First-principles data

ZrN [No. 225], random substitution of nitrogen by sulfur, concentration 6% on the nitrogen sublattice, 2.9 per 100 sites overall; GGA-PBEsol; ρ_calc: 7.28 g/cm3; ΔV/V0 vs. the defect-free crystal with equal site count (uncertainty ≥ 0.5 percentage points): 2.6 %